First-principles data

Compound & Case & Functional & Remark & Result \\
\hline
Hf-doped ZnO (P63mc, 2.78% of Zn sites substituted, 1.2×10²¹ cm⁻³) & periodically repeated neutral dopants, lattice constants fixed at the undoped r2SCAN values, no SOC & HSE06 on r²SCAN geometries & not checked against measurements & Fermi level above the conduction band edge (undoped host with as many electrons in rigid bands) 1.663 eV; density of states at the Fermi level (undoped host with as many electrons in rigid bands) 2.9e+21 per eV per cm³ \\
bulk SnO2 (P42/mnm) in which As substitutes for 6.25 mol% of the Sn (dopant density 1.7×10²¹ cm⁻³) & periodically repeated neutral dopants, lattice constants fixed at the undoped r2SCAN values, no SOC & LAK on r²SCAN geometries & not checked against measurements; the Fermi level is uncertain & Fermi level above the conduction band edge 1.330 eV \\